When HfTiTe4 (P-4m2) is calculated with DFT (PBE), the density is 7.055 g/cm³, the mean distance to the nearest neighbour is 2.862 Å, the lattice constant a is 4.914 Å, the lattice constant c is 7.180 Å and the mean distance from the Te site to its 2 nearest neighbours is 2.862 Å.